DFT results

When Tl2NiF4 [I4/mmm] is calculated with r²SCAN+U, the electron density of states mass is 1.1 m_e, the effective density of conduction states at 300 K is 2.8e+19 per cm³, the distance to the next conduction band of its spin is 0.10 eV, the hole mass is 2.1 m_e, the hole density of states mass is 3.6 m_e and the effective density of valence states at 300 K is 1.7e+20 per cm³.
We ran r²SCAN+U on In2UBr4Cl2 [C2/m] and found that its electron density of states mass is 9.4 m_e, its effective density of conduction states at 300 K is 7.2e+20 per cm³, its distance to the next conduction band of its spin is 0.01 eV, its distance to the conduction bottom of the other spin is 0.93 eV, its hole mass is 4.5 m_e and its hole density of states mass is 2.9 m_e.
When CH3NdO7S [P41] is calculated with r²SCAN+rVV10, the electron density of states mass is 7.5 m_e, the effective density of conduction states at 300 K is 5.2e+20 per cm³, the distance to the next conduction band is 0.01 eV, the hole mass is 4.1 m_e, the hole density of states mass is 3.6 m_e and the effective density of valence states at 300 K is 1.7e+20 per cm³.
We ran r²SCAN+U on manganese chromite [Pnma] and found that its electron density of states mass is 4.6 m_e, its effective density of conduction states at 300 K is 2.5e+20 per cm³, its distance to the next conduction band of its spin is 0.00 eV, its hole mass is 9.3 m_e, its hole density of states mass is 9.9 m_e and its effective density of valence states at 300 K is 7.8e+20 per cm³.
We ran r2SCAN on Ag2BiScS4 [P2/m] and found that its electron density of states mass is 0.43 m_e, its effective density of conduction states at 300 K is 7.2e+18 per cm³, its distance to the next conduction band is 0.17 eV, its hole mass is 0.27 m_e, its hole density of states mass is 0.38 m_e and its effective density of valence states at 300 K is 5.8e+18 per cm³.
We ran r²SCAN+rVV10 on CsVOBr4 [C2] and found that its electron density of states mass is 7.9 m_e, its effective density of conduction states at 300 K is 5.6e+20 per cm³, its distance to the next conduction band is 1.38 eV, its hole mass is 2.7 m_e, its hole density of states mass is 5.6 m_e and its effective density of valence states at 300 K is 3.4e+20 per cm³.
We ran r²SCAN+U on Cs2U(BO3)2 [R-3m] and found that its electron density of states mass is 1.7 m_e, its effective density of conduction states at 300 K is 5.3e+19 per cm³, its distance to the next conduction band of its spin is 0.40 eV, its distance to the conduction bottom of the other spin is 0.86 eV, its hole mass is 9.1 m_e and its hole density of states mass is 6.0 m_e.
When U2H2I3Br [P3m1] is calculated with r²SCAN+rVV10, the electron density of states mass is 1.2 m_e, the effective density of conduction states at 300 K is 3.4e+19 per cm³, the distance to the next conduction band of its spin is 0.09 eV, the distance to the conduction bottom of the other spin is 0.00 eV, the hole mass is 9.6 m_e and the hole density of states mass is 6.8 m_e.
When SbOCl [C2/m] is calculated with r²SCAN+rVV10, the electron density of states mass is 2.5 m_e, the effective density of conduction states at 300 K is 9.8e+19 per cm³, the distance to the next conduction band is 0.49 eV, the hole mass is 1.2 m_e, the hole density of states mass is 2.3 m_e and the effective density of valence states at 300 K is 8.5e+19 per cm³.
We ran r2SCAN on Sr2Ag3US6 [C2/m] and found that its electron density of states mass is 5.1 m_e, its effective density of conduction states at 300 K is 2.9e+20 per cm³, its distance to the next conduction band of its spin is 0.02 eV, its hole mass is 1.4 m_e, its hole density of states mass is 2.9 m_e and its effective density of valence states at 300 K is 1.2e+20 per cm³.
When Hg2As3Br [C2/c] is calculated with r²SCAN+rVV10, the electron density of states mass is 0.75 m_e, the effective density of conduction states at 300 K is 1.6e+19 per cm³, the distance to the next conduction band is 0.83 eV, the hole mass is 0.71 m_e, the hole density of states mass is 1.7 m_e and the effective density of valence states at 300 K is 5.6e+19 per cm³.
We ran r²SCAN+rVV10 on C10H16B2Cl6P2 [Cmc21] and found that its electron density of states mass is 6.8 m_e, its effective density of conduction states at 300 K is 4.4e+20 per cm³, its distance to the next conduction band is 0.00 eV, its hole mass is 8.6 m_e, its hole density of states mass is 7.7 m_e and its effective density of valence states at 300 K is 5.3e+20 per cm³.
We ran r²SCAN+U on Mn3Sn(PO4)4 [Pm] and found that its electron density of states mass is 4.8 m_e, its effective density of conduction states at 300 K is 2.6e+20 per cm³, its distance to the next conduction band of its spin is 0.25 eV, its hole mass is 3.9 m_e, its hole density of states mass is 5.6 m_e and its effective density of valence states at 300 K is 3.3e+20 per cm³.
When Ca2(O2)F2 [C2/m] is calculated with r2SCAN, the electron density of states mass is 2.7 m_e, the effective density of conduction states at 300 K is 1.1e+20 per cm³, the distance to the next conduction band is 1.62 eV, the hole mass is 8.7 m_e, the hole density of states mass is 14 m_e and the effective density of valence states at 300 K is 1.4e+21 per cm³.
We ran r2SCAN on lithium indium tungstate [C2/c] and found that its electron density of states mass is 4.1 m_e, its effective density of conduction states at 300 K is 2.1e+20 per cm³, its distance to the next conduction band is 0.36 eV, its hole mass is 2.9 m_e, its hole density of states mass is 4.9 m_e and its effective density of valence states at 300 K is 2.7e+20 per cm³.
When KBiO2 [C2/c] is calculated with r2SCAN, the electron density of states mass is 0.69 m_e, the effective density of conduction states at 300 K is 1.4e+19 per cm³, the distance to the next conduction band is 1.54 eV, the hole mass is 1.3 m_e, the hole density of states mass is 1.7 m_e and the effective density of valence states at 300 K is 5.4e+19 per cm³.
When FeTe3O7Cl [P21/c] is calculated with r²SCAN+U+rVV10, the electron density of states mass is 16 m_e, the effective density of conduction states at 300 K is 1.6e+21 per cm³, the distance to the next conduction band of its spin is 0.00 eV, the hole mass is 4.7 m_e, the hole density of states mass is 5.9 m_e and the effective density of valence states at 300 K is 3.6e+20 per cm³.
When EuYSi4N7 [P63mc] is calculated with r2SCAN, the electron density of states mass is 0.56 m_e, the effective density of conduction states at 300 K is 1.1e+19 per cm³, the distance to the next conduction band of its spin is 0.00 eV, the distance to the conduction bottom of the other spin is 0.12 eV, the hole mass is 16 m_e and the hole density of states mass is 11 m_e.
We ran r²SCAN+rVV10 on Sr4GeTeI2 [P2/m] and found that its electron density of states mass is 0.47 m_e, its effective density of conduction states at 300 K is 8.2e+18 per cm³, its distance to the next conduction band is 0.58 eV, its hole mass is 0.81 m_e, its hole density of states mass is 1.9 m_e and its effective density of valence states at 300 K is 6.8e+19 per cm³.
When AgAlTeSe [Cc] is calculated with r²SCAN+rVV10, the electron density of states mass is 0.15 m_e, the effective density of conduction states at 300 K is 1.5e+18 per cm³, the distance to the next conduction band is 0.65 eV, the hole mass is 0.59 m_e, the hole density of states mass is 0.67 m_e and the effective density of valence states at 300 K is 1.4e+19 per cm³.
We ran r2SCAN on BaSO4 [Pnma] and found that its electron density of states mass is 0.50 m_e, its effective density of conduction states at 300 K is 8.8e+18 per cm³, its distance to the next conduction band is 0.27 eV, its hole mass is 9.4 m_e, its hole density of states mass is 12 m_e and its effective density of valence states at 300 K is 1.1e+21 per cm³.
When Al2CrCl8 [Pca21] is calculated with r²SCAN+U+rVV10, the electron density of states mass is 12 m_e, the effective density of conduction states at 300 K is 1.1e+21 per cm³, the distance to the next conduction band of its spin is 0.00 eV, the distance to the conduction bottom of the other spin is 1.87 eV, the hole mass is 24 m_e and the hole density of states mass is 6.1 m_e.
When sodium hexafluoromanganate(III) [P21/c] is calculated with r²SCAN+U, the electron density of states mass is 13 m_e, the effective density of conduction states at 300 K is 1.1e+21 per cm³, the distance to the next conduction band of its spin is 0.00 eV, the distance to the conduction bottom of the other spin is 2.09 eV, the hole mass is 47 m_e and the hole density of states mass is 19 m_e.
We ran r2SCAN on Ra3In2O5Br2 [I4/mmm] and found that its electron density of states mass is 0.27 m_e, its effective density of conduction states at 300 K is 3.5e+18 per cm³, its distance to the next conduction band is 1.06 eV, its hole mass is 0.94 m_e, its hole density of states mass is 2.4 m_e and its effective density of valence states at 300 K is 9.3e+19 per cm³.